r²SCAN gives an N vacancy with added H near the interface of Si3N4 on the polar faces of GaN (1.4 Å into the GaN from interface 1, the Ga face, (0001), of GaN against Si3N4) (remark: one site in one model; the defect moves or rebonds away from this site; the passivant doesn't stay bonded at the defect; its depth differs with its charge; not checked against measurements) an E<sub>bind</sub> of H (isolated-atom reference, positive = stable against loss of the atom), same charge -1 with and without the atom of 2.21 eV and a hydrogen binding energy referenced to the isolated atom in the n-type limit (Fermi energy at the CBM of GaN, positive if favorable) of 2.54 eV.
HISS predicts that C on Si's site with added H near the interface of nitrided SiO2 on 4H-SiC(11-20) (6.8 Å into the 4H-SiC from interface 1) (remark: one site in one model; not checked against measurements) has an E<sub>b</sub> vs. free H atom (E<sub>F</sub> = E<sub>c</sub> of 4H-SiC, > 0 if bound) of 2.20 eV.
HSE gives N_Si + H near the Si<sub>4</sub>O<sub>5</sub>N<sub>2</sub>/Si(001) interface (2.1 Å into the Si from interface 1) (remark: one site in one model; includes a wider rearrangement of the stack; the passivant doesn't stay bonded at the defect; not checked against measurements) an E<sub>bind</sub> of H (isolated-atom reference, positive = stable against loss of the atom), same charge +1 with and without the atom of 1.66 eV, an E<sub>bind</sub> of H (isolated-atom reference, positive = stable against loss of the atom), same charge 0 with and without the atom of 3.48 eV, a binding energy referenced to a single H atom in vacuum (p-type limit with E<sub>F</sub> at the Si VBM, positive for exothermic binding) of 2.50 eV, a binding energy E<sub>b</sub> with respect to a free H atom (E<sub>F</sub> at Si mid-gap, E<sub>b</sub> > 0 if bound) of 3.06 eV and a binding energy E<sub>b</sub> with respect to a free H atom (E<sub>F</sub> at the Si CBM, E<sub>b</sub> > 0 if bound) of 3.48 eV.
r²SCAN gives C on N's site with added H near the interface of pseudomorphic Al0.25Ga0.75N on GaN(0001) (4.2 Å into the GaN from interface 1, the Ga face, (0001), of GaN against Al0.25Ga0.75N) (remark: one site in one model; not checked against measurements) an E<sub>bind</sub> of H (isolated-atom reference, positive = stable against loss of the atom), same charge 0 with and without the atom of 3.20 eV, a binding energy with respect to free atomic hydrogen (positive if favorable) for a Fermi level at the GaN valence band edge of 3.20 eV, an E<sub>b</sub> vs. free H atom (E<sub>F</sub> = E<sub>v</sub> + E<sub>g</sub>/2 in GaN, > 0 if bound) of 2.43 eV and a hydrogen binding energy referenced to the isolated atom in the n-type limit (Fermi energy at the CBM of GaN, positive if favorable) of 1.25 eV.
HISS predicts that carbon on the oxygen site with added hydrogen near the interface of a-Al<sub>2</sub>O<sub>3</sub> on a-InGaZnO<sub>4</sub> (0.1 Å into the amorphous InGaZnO4 from interface 2) (remark: one site in one model; includes a wider rearrangement of the stack; an unsure charge correction; its depth differs with its charge; the defect moves or rebonds away from this site; not checked against measurements) has an E<sub>bind</sub> of H (isolated-atom reference, positive = stable against loss of the atom), same charge +3 with and without the atom of 3.73 eV.
HSE predicts that an O dangling bond (backed by one Si) with added H near the interface of SiO2 on Si(001) under 1.5% biaxial compression (5.4 Å into the amorphous SiO2 from interface 1) (remark: one site in one model; a lower structure may be missing; this method missed its lab check) has an E<sub>bind</sub> of H (isolated-atom reference, positive = stable against loss of the atom), same charge 0 with and without the atom of 5.46 eV.